* A15 V₃Co, under uniaxial strain of -3% in the [001] direction, other dimensions fixed: hybrid DFT (HSE06) calculated energy gap 0.00 eV
* YIrH₆ (R-3m): TASK calculated energy gap 2.80 eV